{"compound": "Ge1 O16 Si6 Sn1", "space_group": "No. 71", "method": "SevenNet-l3i5 (machine-learned potential)", "GH [GPa]": 158.5, "VRH-averaged elastic modulus E [GPa]": 393.4, "highest Γ-point phonon frequency of the simulation cell [1/cm]": 916.9, "mixing energy relative to GeSi₃O₈ and SnSi₃O₈ in the Cmmm structure [meV atom⁻¹]": 6.885}
{"compound": "Li3Ag", "space_group": "Fm-3m", "method": "PET-OMAD-S (machine-learned potential)", "GH [GPa]": 8.35, "VRH-averaged elastic modulus E [GPa]": 22.66, "highest Γ-point phonon frequency of the simulation cell [1/cm]": 351.9, "Poisson's ratio (Voigt–Reuss–Hill average)": 0.357}
{"compound": "LiAlO2", "space_group": "P4/mmm", "method": "MACE-MPA-0 (machine-learned potential)", "GH [GPa]": 156.9, "VRH-averaged elastic modulus E [GPa]": 368.4, "stiffness matrix element C11 [GPa]": 372.8, "stiffness matrix element C12 [GPa]": 27.98, "stiffness matrix element C13 [GPa]": 95.58, "stiffness matrix element C33 [GPa]": 571.3}
{"compound": "LiAgSe", "space_group": "P21", "method": "DFT (PBEsol)", "remark": "doubtful", "GH [GPa]": 12.00, "VRH-averaged elastic modulus E [GPa]": 33.24, "Poisson's ratio (Voigt–Reuss–Hill average)": 0.385, "longitudinal wave speed cL in a polycrystal [km s⁻¹]": 3.298, "isotropic aggregate VS [km s⁻¹]": 1.429, "Debye temperature from elastic wave velocities [K]": 182.5}
{"compound": "ScGa2AlO6", "space_group": "R3", "method": "MACE-MPA-0 (machine-learned potential)", "GH [GPa]": 86.70, "VRH-averaged elastic modulus E [GPa]": 225.5, "stiffness matrix element C11 [GPa]": 343.0, "stiffness matrix element C12 [GPa]": 156.1, "stiffness matrix element C13 [GPa]": 107.8, "stiffness matrix element C33 [GPa]": 282.2}
{"compound": "Ba1 H3 Li1 Pd1", "space_group": "No. 194", "method": "MACE-MPA-0 (machine-learned potential)", "GH [GPa]": 15.56, "VRH-averaged elastic modulus E [GPa]": 41.79, "stiffness matrix element C11 [GPa]": 73.17, "stiffness matrix element C12 [GPa]": 39.56, "stiffness matrix element C13 [GPa]": 13.75, "stiffness matrix element C33 [GPa]": 119.7}
{"compound": "MnFeNi2", "space_group": "P4/mmm", "method": "MEAM (force field)", "remark": "doubtful: it relaxed to a cell whose proportions differ from the given one's by over 8%", "GH [GPa]": 66.50, "VRH-averaged elastic modulus E [GPa]": 176.4, "stiffness matrix element C11 [GPa]": 307.1, "stiffness matrix element C12 [GPa]": 80.38, "stiffness matrix element C13 [GPa]": 116.9, "stiffness matrix element C33 [GPa]": 283.8}
{"compound": "In2Ga3As2N3", "space_group": "C2", "method": "DFT (PBEsol)", "remark": "doubtful", "GH [GPa]": 53.02, "VRH-averaged elastic modulus E [GPa]": 136.8, "Poisson's ratio (Voigt–Reuss–Hill average)": 0.290, "empirical Vickers hardness estimate [GPa]": 8.006, "longitudinal wave speed cL in a polycrystal [km s⁻¹]": 5.372, "isotropic aggregate VS [km s⁻¹]": 2.920}
{"compound": "rock-salt SrTe", "space_group": "Fm-3m", "method": "DFT (PBEsol)", "GH [GPa]": 21.80, "VRH-averaged elastic modulus E [GPa]": 54.34, "stiffness matrix element C11 [GPa]": 86.43, "stiffness matrix element C12 [GPa]": 10.37, "stiffness matrix element C44 [GPa]": 14.75, "Poisson's ratio (Voigt–Reuss–Hill average)": 0.246}
{"compound": "As2 In3 P1", "space_group": "No. 44", "method": "DFT (PBEsol)", "remark": "doubtful", "GH [GPa]": 26.15, "VRH-averaged elastic modulus E [GPa]": 68.36, "Poisson's ratio (Voigt–Reuss–Hill average)": 0.307, "empirical Vickers hardness estimate [GPa]": 3.949, "longitudinal wave speed cL in a polycrystal [km s⁻¹]": 4.197, "isotropic aggregate VS [km s⁻¹]": 2.215}
{"compound": "SrCaCl4", "space_group": "R-3m", "method": "MACE-MPA-0 (machine-learned potential)", "GH [GPa]": 10.87, "VRH-averaged elastic modulus E [GPa]": 29.86, "stiffness matrix element C11 [GPa]": 54.27, "stiffness matrix element C12 [GPa]": 29.67, "stiffness matrix element C13 [GPa]": 35.07, "stiffness matrix element C33 [GPa]": 47.25}
{"compound": "Cs5AgS3", "space_group": "P-62m", "method": "PET-OMAD-S+D3(BJ) (machine-learned potential)", "GH [GPa]": 3.87, "VRH-averaged elastic modulus E [GPa]": 10.73, "stiffness matrix element C11 [GPa]": 34.30, "stiffness matrix element C12 [GPa]": 29.69, "stiffness matrix element C13 [GPa]": 1.04, "stiffness matrix element C33 [GPa]": 23.99}
{"compound": "B3 Ga1 P3 Sb1", "space_group": "No. 160", "method": "MACE-MPA-0 (machine-learned potential)", "GH [GPa]": 41.45, "VRH-averaged elastic modulus E [GPa]": 110.4, "highest Γ-point phonon frequency of the simulation cell [1/cm]": 507.7, "mixing energy relative to GaB₃P₄ and GaB₃Sb₄ in the P4̄3m structure [meV atom⁻¹]": 74.97, "Poisson's ratio (Voigt–Reuss–Hill average)": 0.331, "empirical Vickers hardness estimate [GPa]": 6.259}
{"compound": "Al3 Ni1 Pt1 Ru1", "space_group": "No. 12", "method": "PET-OMat-S (machine-learned potential)", "GH [GPa]": 69.69, "VRH-averaged elastic modulus E [GPa]": 185.1, "highest Γ-point phonon frequency of the simulation cell [1/cm]": 363.1, "mixing energy relative to RuNi₂Al₃ and RuPt₂Al₃ in the Cmmm structure [meV atom⁻¹]": 5.569, "Poisson's ratio (Voigt–Reuss–Hill average)": 0.328, "longitudinal wave speed cL in a polycrystal [km s⁻¹]": 5.504}
{"compound": "ordered In₀.₂Al₀.₈Sb", "space_group": "No. 44", "method": "PET-OMat-S (machine-learned potential)", "GH [GPa]": 25.25, "VRH-averaged elastic modulus E [GPa]": 63.86, "Poisson's ratio (Voigt–Reuss–Hill average)": 0.265, "empirical Vickers hardness estimate [GPa]": 3.812, "longitudinal wave speed cL in a polycrystal [km s⁻¹]": 4.234, "isotropic aggregate VS [km s⁻¹]": 2.395}
{"compound": "Co2 Hf1 In1 Sc1", "space_group": "No. 65", "method": "MACE-MPA-0 (machine-learned potential)", "GH [GPa]": 42.66, "VRH-averaged elastic modulus E [GPa]": 112.9, "highest Γ-point phonon frequency of the simulation cell [1/cm]": 205.6}
{"compound": "As1 Li1 Se2", "space_group": "No. 12", "method": "DFT (PBEsol)", "GH [GPa]": 19.04, "VRH-averaged elastic modulus E [GPa]": 47.14, "Poisson's ratio (Voigt–Reuss–Hill average)": 0.238, "longitudinal wave speed cL in a polycrystal [km s⁻¹]": 3.380, "isotropic aggregate VS [km s⁻¹]": 1.982, "Debye temperature from elastic wave velocities [K]": 238.9}
{"compound": "Ge1 N4 Si1 Zn2", "space_group": "No. 7", "method": "PET-OMat-S (machine-learned potential)", "GH [GPa]": 104.6, "VRH-averaged elastic modulus E [GPa]": 261.5, "highest Γ-point phonon frequency of the simulation cell [1/cm]": 838.6, "Poisson's ratio (Voigt–Reuss–Hill average)": 0.250, "longitudinal wave speed cL in a polycrystal [km s⁻¹]": 7.653, "isotropic aggregate VS [km s⁻¹]": 4.419}
{"compound": "Al2 As3 Ga2 Sb1", "space_group": "No. 160", "method": "PET-MAD-S 1.6 (machine-learned potential)", "GH [GPa]": 37.03, "VRH-averaged elastic modulus E [GPa]": 92.42, "stiffness matrix element C11 [GPa]": 117.4, "stiffness matrix element C12 [GPa]": 36.23, "stiffness matrix element C13 [GPa]": 29.31, "stiffness matrix element C33 [GPa]": 125.4}
{"compound": "MgZn5O6", "space_group": "P31m", "method": "SevenNet-l3i5 (machine-learned potential)", "GH [GPa]": 40.08, "VRH-averaged elastic modulus E [GPa]": 108.8, "highest Γ-point phonon frequency of the simulation cell [1/cm]": 513.9, "mixing energy relative to ZnO and MgO in the P63mc structure [meV atom⁻¹]": -3.868, "Poisson's ratio (Voigt–Reuss–Hill average)": 0.358, "longitudinal wave speed cL in a polycrystal [km s⁻¹]": 6.016}
{"compound": "Co1 Cu2", "space_group": "No. 139", "method": "SevenNet-l3i5 (machine-learned potential)", "GH [GPa]": 52.46, "VRH-averaged elastic modulus E [GPa]": 144.0, "stiffness matrix element C11 [GPa]": 297.1, "stiffness matrix element C12 [GPa]": 85.08, "stiffness matrix element C13 [GPa]": 161.9, "stiffness matrix element C33 [GPa]": 295.8}
{"compound": "Ga2 Li2 S8 Ta1 V1", "space_group": "No. 12", "method": "MACE-MPA-0 (machine-learned potential)", "GH [GPa]": 18.55, "VRH-averaged elastic modulus E [GPa]": 50.23, "highest Γ-point phonon frequency of the simulation cell [1/cm]": 388.8}
{"compound": "Pd1 Si1 W1", "space_group": "No. 189", "method": "PET-OMat-S (machine-learned potential)", "GH [GPa]": 100.3, "VRH-averaged elastic modulus E [GPa]": 261.5, "stiffness matrix element C11 [GPa]": 343.3, "stiffness matrix element C12 [GPa]": 151.6, "stiffness matrix element C13 [GPa]": 177.8, "stiffness matrix element C33 [GPa]": 297.8}
{"compound": "Ge1 Si4 Sn1", "space_group": "No. 8", "method": "PET-OMAD-S (machine-learned potential)", "GH [GPa]": 37.84, "VRH-averaged elastic modulus E [GPa]": 96.69, "Poisson's ratio (Voigt–Reuss–Hill average)": 0.278, "empirical Vickers hardness estimate [GPa]": 5.713, "longitudinal wave speed cL in a polycrystal [km s⁻¹]": 5.733, "isotropic aggregate VS [km s⁻¹]": 3.180}